First-principles data

cyclo[CH2CHCHCHCHCH] adsorbed on N/Ti-terminated TiN(100); rev-vdW-DF2; shortest interfacial C–Ti bond, adsorbate C to surface Ti 2.36 Å; shortest interfacial H–Ti bond, adsorbate H to surface Ti 2.14 Å; r_max(C–C), adsorbate-internal bonds 1.51 Å